First-principles data

[r2SCAN+rVV10] shorted capacitor of polar (Pca21) Hf0.5Zr0.5O2 (001) on Ti-ended TiN(111) and under Nb-ended NbN(111), 8 cation planes thick, ordered alloy, rock-salt TiN and rock-salt NbN strained to fit the film, abrupt single-domain model, polarization counted from cubic fluorite, at the top electrode (remark: this method missed its lab check; an electrode reconstructed; includes any change in the interface's bonding): effective screening length = 0.064 Å